Computed values

| formula | space group | system | functional | result |
|---|---|---|---|---|
| ZnAl | P4/mmm | - | SOGGA | N(E) within ~0.2 eV of E_F 0.313 states/eV per atom; ⟨v_F⟩ 15.52 10⁵ m/s |
| In3Se2S | P3m1 | neutral point defect Se_{S} (site 2 of 2), supercell of 36 atoms | DD-RSH-CAM | calculated maximum bandgap in the neighbourhood of the Fermi energy 1.460 eV; calculated E_LUMO − E_HOMO 1.460 eV |